Simulation summary

r2SCAN gives the (100) surface of rutile TiO2 (P42/mnm) (9.2 Å film) (remark: doubtful: it includes the strain energy of another functional's geometry) a γ_surf of 0.96 J m-2. When TiO2 (rutile, P42/mnm) is measured, the mean surface energy is 2.2 J/m² (anhydrous surface).

RPBE predicts that O substituting for P in rock-salt InP (Fm-3m) (1 in 16) (remark: doubtful) has a N(E) within ~0.4 eV of E_F of 0.392 states/eV per atom.

PBE gives the (100) surface of VTaO4 (Cmmm) (6.6 Å film) a γ_surf of 0.77 J m-2.

LDA gives Sr2TiMnO6 (P4/mmm, #123) (remark: not the ground state; doubtful) a N(E) within ~0.4 eV of E_F of 0.139 states/eV per atom and a spin polarization around the Fermi energy of 72.34 %.

LDA predicts that the point defect I_Te (next to 4 Hg) in CdHg2Te3 (P3m1, #156) (1 out of 12) (remark: doubtful: it includes the strain energy of another functional's geometry) has a ΔE_sub of -0.01 eV.

PBEsol+D3(BJ) gives sellaite (MgF2) a calculated E_gap of 7.02 eV. Measurements on MgF2 (P42/mnm) find an optical gap of 11.8 eV (single crystal).

PBEsol gives Pb4TeS3 (Pm-3m) a crystallographic density D_x of 7.886 g cm⁻³, a mean nearest-neighbour distance of 3.026 angstrom, a cell length a of 6.052 angstrom, an average bond length from S to its 6 closest atoms of 3.026 angstrom and an average bond length from Te to its 6 closest atoms of 3.026 angstrom.

PBEsol predicts that the point defect Vac_Sr^0 in SrCuSb (P63/mmc, #194) (24-atom simulation cell, with respect to the elemental phases) has an energy of formation of 3.46 eV.